First-principles data

DFT (PBEsol) predicts that ordered GaP$_{0.75}$As$_{0.25}$ [Amm2] has a mean electron effective mass of 0.33 m_e.

GLLB-SC gives ordered Ga$_{1.5}$Al$_{0.5}$O$_3$ [Cm] a mean electron effective mass of 0.33 m_e.

DFT (PBEsol) gives Ge3Si3N8 [Pm] (-1% biaxial strain in the (010) plane) a mean electron effective mass of 0.38 m_e.

rev-vdW-DF2 gives Ge$_2$In$_2$O$_5$ [P$\bar{3}$m1] a mean electron effective mass of 0.18 m_e.

DFT (PBE) gives ordered Y$_3$Ta$_{0.5}$Nb$_{0.5}$O$_7$ [C2/m] (+1.5% equibiaxial strain in (010), other strain components zero) (remark: doubtful) a mean electron effective mass of 2.48 m_e.

DFT-LDA predicts that ordered CdAl$_{0.5}$In$_{1.5}$O$_4$ [R$\bar{3}$m] (+3.6% equibiaxial strain in (0001), other strain components zero) has a mean electron effective mass of 0.13 m_e.

DFT-LDA gives MgCd$_2$Zn$_3$Se$_6$ [P31m] (+2.4% uniaxial deformation along [1$\bar{1}$00]) a mean electron effective mass of 0.09 m_e.

DFT (PBEsol) predicts that ordered In$_{0.5}$Al$_{0.5}$As [P3m1] (+1.2% uniaxial deformation along [0001]) has a mean electron effective mass of 0.04 m_e.

MS2 predicts that K$_2$FCl [P4/mmm] has a mean electron effective mass of 0.52 m_e.

DFT (PBEsol) predicts that LuScO$_3$ [R3m] (cell parameters taken from InScO$_3$) has a mean electron effective mass of 0.85 m_e.

r2SCAN meta-GGA gives Cs$_3$La$_3$Si$_2$Cl$_4$ [Cc] (remark: doubtful) a mean electron effective mass of 3.37 m_e.

DFT (PBEsol) predicts that ordered Mg$_{0.5}$Cd$_{0.25}$Zn$_{0.25}$S [Pm] (+2.25% equibiaxial strain in (010), other strain components zero) has a mean electron effective mass of 0.18 m_e.

rSCAN gives HfSn2SiO8 [Pmmm] (-1% biaxial strain in the (001) plane) a mean electron effective mass of 0.33 m_e.

PW91 gives ordered AlAs$_{0.5}$Sb$_{0.5}$ [R3m] a mean electron effective mass of 0.08 m_e.

LAK predicts that orthorhombic NaOH (-1.5% uniaxial deformation along [100]) has a mean electron effective mass of 0.50 m_e.

DFT (PBEsol) predicts that Li$_2$FeO$_3$ [Cmc2$_1$] (+2% equibiaxial strain in (100), other strain components zero) (remark: doubtful) has a mean electron effective mass of 4.18 m_e.

rev-vdW-DF2 predicts that CdSnCl$_4$ [C2/m] has a mean electron effective mass of 0.65 m_e.

DFT (PBEsol) gives AgHgAsS$_3$ [Cc] a mean electron effective mass of 0.65 m_e.

DFT (PBEsol) predicts that Cs2ScAgCl6 [P4/mmm] (remark: doubtful) has a mean electron effective mass of 3.31 m_e.

r2SCAN+D3(BJ) predicts that ordered Ga$_{0.875}$Al$_{0.125}$P [P$\bar{4}$m2] (+2.4% biaxial strain parallel to (001)) has a mean electron effective mass of 0.33 m_e.

r2SCAN+rVV10 gives RuO$_4$ [C2/c] (at 4 gigapascals) a mean electron effective mass of 2.97 m_e.

r2SCAN meta-GGA gives PbBiFeTiO$_6$ [Imm2] (-1.5% biaxial strain parallel to (100)) a mean electron effective mass of 1.67 m_e.

DFT (PBEsol) predicts that LaYO$_3$ [C2/m] (-2% biaxial strain parallel to (001)) has a mean electron effective mass of 1.28 m_e.

PBE+D3(BJ) gives ordered Al$_{0.25}$Ga$_{0.75}$Te$_{0.375}$Se$_{0.375}$S$_{0.25}$ [Pm] (at 3 gigapascals) a mean electron effective mass of 0.51 m_e.

r2SCAN meta-GGA gives Al2TaBiO8 [P2] a mean electron effective mass of 0.65 m_e.

DFT-LDA predicts that ordered SnS$_{0.5}$Se$_{0.5}$ [Pmn2$_1$] has a mean electron effective mass of 0.16 m_e.

DFT (PBE) predicts that Mg4S2SeTe [Cmmm] has a mean electron effective mass of 0.26 m_e.

DFT (PBE) predicts that MgPbZn2Te4 [P-4m2] has a mean electron effective mass of 0.24 m_e.

DFT (PBE) predicts that MgCdZnO$_3$ [P3m1] has a mean electron effective mass of 0.20 m_e.

DFT-LDA gives ordered MgZr$_{0.5}$Ti$_{0.5}$O$_3$ [Pmm2] a mean electron effective mass of 0.49 m_e.

DFT (PBE) predicts that AlTaO$_4$ [I4$_1$md] has a mean electron effective mass of 1.22 m_e.

DFT (PBEsol) predicts that Nowotny–Juza LiZnP (remark: doubtful: the result may have an error that comes from the set-up or the analysis) has a mean electron effective mass of 0.31 m_e.